With DFT (PBE), we obtain for an Al_Si center in orthorhombic PdNiGeSi (No. 31) (substitution level 1/8) a substitution energy E_sub of -0.43 eV.

Calculations on a Cd_Tl center in cubic Li3TlTe3 (No. 221) (substitution level 1/4) with r2SCAN meta-GGA (remark: doubtful) yield a substitution energy E_sub of -0.24 eV.

With DFT (PBE), we obtain for an Ag_Cu center in trigonal Al2Cu (No. 164) (+2% biaxial strain in the (0001) plane (cubic {111}), 1 in 9 substituted) (remark: doubtful: it includes the strain energy of another functional's geometry) a substitution energy E_sub of 0.28 eV.

Calculations on Ga substituting for Ge in GeSi2O6 (C2) (1 in 4) with r2SCAN meta-GGA (remark: doubtful: it includes the strain energy of another functional's geometry) yield a substitution energy E_sub of 2.24 eV.